Computed values

According to PBEsol, a neutral Zr vacancy in ZrMnPt2 [I4/mmm] (32-atom cell) has a density of states within about 0.4 eV of the Fermi level of 0.671 states/eV per atom, a spin polarisation near the Fermi level of -39.18 %, a net spin moment of the cell of 29.97 μB and a largest spin moment on one atom of 3.771 μB. According to HSE06, Cd_Bi (8-fold site) in tetragonal CaRhBi2 [P4/nmm, No. 129] (1 of 16 replaced) has a density of states within about 0.4 eV of the Fermi level of 0.467 states/eV per atom. According to r2SCAN+rVV10, v_Si^0 (next to 2 C) in tetragonal Si2C (disilicon carbide) [I-4m2, No. 119] (calculated in a cell of 54 atoms) has a density of states within about 0.4 eV of the Fermi level of 0.105 states/eV per atom. At the r2SCAN level, hexagonal CrRu3 [P-6m2, No. 187] shows a density of states within about 0.4 eV of the Fermi level of 1.009 states/eV per atom. According to WC, Pt_Ag in rhombohedral AgCu6 [R-3, No. 148] (1 of 4 replaced) has a density of states within about 0.4 eV of the Fermi level of 0.306 states/eV per atom. According to r2SCAN, monoclinic NiAg5Cu6Sn4 [Pm, No. 6] has a density of states within about 0.4 eV of the Fermi level of 0.296 states/eV per atom. According to rev-vdW-DF2, Ca_Pt in PtCoO2 delafossite (with 25% calcium) has a density of states within about 0.4 eV of the Fermi level of 0.210 states/eV per atom. According to AM05, Cd_Al (next to 4 Rh and 4 Ru) in tetragonal Ru3RhAl4 [P4/mmm, No. 123] (1 of 16 replaced) has a density of states within about 0.4 eV of the Fermi level of 0.631 states/eV per atom. At the PBEsol level, monoclinic Sc5SiSe4S [C2/m, No. 12] shows a density of states within about 0.4 eV of the Fermi level of 0.234 states/eV per atom and an energy of mixing from Sc5SiSe5 and Sc5SiS5 in the C2/m structure of 4.710 meV/atom. At the HSE06 level, Ti_V^0 in orthorhombic ZrTi2VN4 [F222, No. 22] (calculated in a cell of 32 atoms) shows a density of states within about 0.4 eV of the Fermi level of 0.245 states/eV per atom, a spin polarisation near the Fermi level of -6.72 %, a net spin moment of the cell of 1.271 μB and a largest spin moment on one atom of 1.950 μB. At the PBEsol level, Rh_In^0 in tetragonal Ir3RhIn4 [I4/mmm, No. 139] (calculated in a cell of 32 atoms) shows a density of states within about 0.4 eV of the Fermi level of 0.564 states/eV per atom. At the mBEEF level, trigonal ordered In1.5Al2.5N3P [P3m1, No. 156] shows a density of states within about 0.4 eV of the Fermi level of 0.051 states/eV per atom.